At the SevenNet-0 (machine-learned potential) level, LiGa2 (P6/mmm) shows a lowest zone-centre optic mode frequency (negative when imaginary) of 68.55 cm-1. At the MACE-MPA-0 (machine-learned potential) level, RuCoPtAg (Pmmm) shows a lowest zone-centre optic mode frequency (negative when imaginary) of 71.43 cm-1.